Calculated properties

cleavage of the Si–O bond in the borosilicate glass model cluster SiF3-OB(OH)2 by aqueous H3PO4, 3 added explicit waters, c(etchant) = 1 mol/L, along the associative path by r2SCAN-D4/SMD//B3LYP-D4 (remark: this method missed its lab check; rough, as its top isn't a saddle) => Gibbs energy barrier at 25 °C (largest rise from the reactants or any minimum reached first) 26.0 kJ/mol, log10 of the Eyring rate per bond in s⁻¹ (25 °C, 1 mol/L of etchant) 8.2